DFT results

At the HSE06 level, the (110) CaReO4Cl·2H2O surface (space group Cmcm, No. 63) (Ca-terminated, with O beneath, from the bulk band edges) shows an IP of 7.40 eV.